First-principles data

formula	theory	remark	result
YH2/Si(001) interface	r2SCAN with HSE06 band edges	this method failed its lab check	Schottky barrier Φn 0.03 eV; Schottky barrier Φp 1.09 eV
Er3Si5 on CdSe(0001)	DFT (r2SCAN)	-	interfacial energy σ -1.14 J/m^2
K0.5Na0.5NbO3–LaAl0.75Sc0.25O3 heterointerface (substrate: LSAT(001))	a dielectric-dependent hybrid+SOC	this method failed a lab check: barrier for electrons	conduction band offset of LaAl0.75Sc0.25O3 with respect to K0.5Na0.5NbO3 2.733 eV
tetragonal HfO2(001)/rhombohedral RbLaSe2(11-20) stack	r2SCAN+rVV10 with HSE06 band edges	-	valence band offset of HfO2 with respect to RbLaSe2 -3.22 eV; conduction band offset of HfO2 with respect to RbLaSe2 0.21 eV